HSE gives monoclinic Ti2MoSi2 (C2/m) (on the lattice of Ti2MoAl2) a computed band gap of 0.00 eV.

GGA-PBEsol gives tetragonal CoAl4 (I4/mmm) a ρ0 × λ (∥ c) of 10.58 10⁻¹⁶ Ω m².

HSEsol predicts that cubic CoIn4 (Pm-3m) has an electronic DOS in a window of about ±0.2 eV centered on the Fermi energy of 0.313 states/eV per atom.

MACE-MPA-0 (machine-learned potential) predicts that orthorhombic HfS2 (hafnium disulfide) (Pca21) has a lowest zone-centre optic mode frequency (negative when imaginary) of 53.16 cm⁻¹.

r2SCAN+D3(BJ)-ATM gives tetragonal CaAl2Se4 (I422) a computed minimum vertical band gap of 3.541 eV.

Stillinger-Weber (force field) predicts that Cd3Hg2S4Te (Imm2) (at 4 GPa) has a volume of 24.9 Å³/atom.

HSE gives tetragonal YCoAl5 (P4/mmm) (+3% uniaxial strain along [100], other dimensions held) an electronic DOS in a window of about ±0.2 eV centered on the Fermi energy of 0.231 states/eV per atom, an energy relative to the unstrained structure of 9.998 meV per atom and a uniaxial stress (tension positive) of 6.073 GPa.

vdW-DF3-opt1 gives trigonal HfSnS2Te2 (P-3m1) a heat of formation of -0.67 eV atom⁻¹.